When a Ga atom (neighbours O at 1.84, 1.87, 1.91, 2.05 and 2.08 Å; nearest metal Ga at 2.97 Å; 3.73 Å from the defect) at an O vacancy (charge +1; the missing O was bonded to 3 Ga; nearest metals Ga at 1.7 Å, Ga at 1.7 Å, Ga at 1.8 Å, Ga at 3.7 Å and Ga at 3.7 Å) in Ga₂O₃ in the amorphous phase is calculated with r²SCAN (remark: not checked against measurements; a learned potential made the glass; this method's Ga and In couplings were 30 to 70% too small in two measured radicals; the isotropic part lacks core polarization; this form is never the stable one in HSE06), the isotropic hyperfine coupling a_iso of gallium-69 is 47.9 MHz, the principal hyperfine parameter Aii(⁶⁹Ga), smallest by absolute value is 43.6 MHz, the principal value of A(⁶⁹Ga) with the second-largest magnitude is 43.9 MHz and the ⁶⁹Ga hyperfine principal value (largest in magnitude) is 56.2 MHz.
When a Ga atom (neighbours O at 1.82, 1.83, 1.86 and 1.89 Å; nearest metal Ga at 2.90 Å; 4.24 Å from the defect) at an O vacancy holding one H (charge 0; as H on metal; the missing O was bonded to 2 Ga and 1 Zn; nearest metals Ga at 1.7 Å, Ga at 1.8 Å, Zn at 2.4 Å, Ga at 2.9 Å and Ga at 3.1 Å) in amorphous oxide of Ga and Zn in the atomic ratio 5:1 is calculated with LAK on r2SCAN geometries (remark: not checked against measurements; a learned potential made the glass; the isotropic part lacks core polarization; this form is never the stable one in HSE06), the isotropic hyperfine coupling a_iso of gallium-69 is 20.8 MHz, the principal hyperfine parameter Aii(⁶⁹Ga), smallest by absolute value is 18.7 MHz, the principal value of A(⁶⁹Ga) with the second-largest magnitude is 19.2 MHz and the ⁶⁹Ga hyperfine principal value (largest in magnitude) is 24.5 MHz.
We ran HSE06 on r2SCAN geometries on a Ga atom (neighbours O at 1.79, 1.87 and 1.87 Å; nearest metal Zn at 2.76 Å; 1.72 Å from the defect) with the most spin in its sphere at an O vacancy (charge +1; the missing O was bonded to 2 Ga and 1 Zn; nearest metals Ga at 1.7 Å, Zn at 1.9 Å, In at 2.8 Å, Ga at 2.8 Å and In at 3.4 Å) in InGaZnO₄ in the amorphous phase (remark: not checked against measurements; a learned potential made the glass; this method's Ga and In couplings were 30 to 70% too small in two measured radicals; the isotropic part lacks core polarization; this form is never the stable one in HSE06) and found that its isotropic hyperfine coupling a_iso of gallium-69 is 1516 MHz, its principal hyperfine parameter Aii(⁶⁹Ga), smallest by absolute value is 1439 MHz, its principal value of A(⁶⁹Ga) with the second-largest magnitude is 1440 MHz and its ⁶⁹Ga hyperfine principal value (largest in magnitude) is 1668 MHz.